PET-OMAD-S (machine-learned potential) run on PbMgSSe (P2/m) finished: lowest ω_opt(Γ) (< 0 if imaginary) = -69.34 cm^-1
WC run on Nb12AlSi5C6 (P-62m) (remark: doubtful: it includes the strain energy of another functional's geometry) finished: formation energy from the elements = -0.63 eV/atom
vdW-DF run on Mo2STe3 (Pm) finished: calculated band gap Eg = 0.00 eV
LDA run on CaMg3La2Ni4 (C222) finished: volume = 19.2 Å³/atom